MgZn$_2$O$_3$ (0 1 0) surface [Imm2], d$_{slab}$ = 4.8 Å / MACE-MPA-0+D3(BJ) (machine-learned potential) / surface energy: 1.31 J/m2
3R-molybdenum ditelluride [R3m], atomically thin sheet, layer count 1 / r2SCAN+rVV10 / ionization potential: 5.08 eV [experiment: MoTe2 (P63/mmc): ionisation energy = 4.9 eV ((0001) face, photoemission)]
GeAsSe, neutral As vacancy in a sheet, 24-atom cell / PBE+D3(BJ) (remark: doubtful) / vacuum work function: 4.63 eV
InGaPSb [P3m1], (11-20) surface, 4.2 Å film / DFT (PBE) / ionization potential: 5.29 eV
WMoS$_2$Te$_2$ [P3m1], neutral V$_{\mathrm{Mo}}$ (next to 6 S), supercell size: 36 atoms, reference: pure elements / MACE-MPA-0+D3(BJ) (machine-learned potential) / E$_f$: 4.57 eV
HfTi$_4$N$_5$ [R$\bar{3}$m], O$_{\mathrm{N}}$ (site 2 of 3), on 1 of 20 sublattice sites / DFT (PBEsol) / substitutional energy: -1.53 eV
PtCuAl$_4$ [P4/mmm], neutral H$_{\mathrm{i}}$, supercell size: 24 atoms, reference: pure elements / r2SCAN+rVV10 (remark: doubtful: it includes the strain energy of another functional's geometry) / E$_f$: 0.43 eV
BaSrPb$_6$ [Fm$\bar{3}$m] / DFT (PBEsol) / average DOS within approximately ±0.4 eV of the Fermi level: 0.425 states/eV per atom
SrCo$_2$Ge$_2$ (1 0 1) surface [I4/mmm], d$_{slab}$ = 11.2 Å / DFT (PBE) / average DOS within approximately ±0.2 eV of the Fermi level: 0.636 states/eV per atom
ZnSiPAs [Cc], Al$_{\mathrm{Si}}$, on 1 of 8 sublattice sites / DFT-LDA / substitutional energy: 0.07 eV
W$_4$Se$_5$Te$_3$ [P3m1], P$_{\mathrm{Se}}$ (site 2 of 5), 20% P substitution / PBE+D3(BJ) (remark: doubtful) / total magnetic moment per cell: 0.344 Bohr magnetons / largest local spin magnetic moment μ$_{spin}$: 0.133 Bohr magnetons
Sc$_6$CdIn [P$\bar{6}$m2], Hg$_{\mathrm{In}}$, on 1 of 6 sublattice sites / DFT (PBEsol) / a-axis length: 6.320 angstrom / unit-cell parameter c: 5.120 angstrom / average distance from the dopant site to its 12 nearest neighbors: 3.128 angstrom / per-atom volume change ΔV/V$_0$: -0.302 %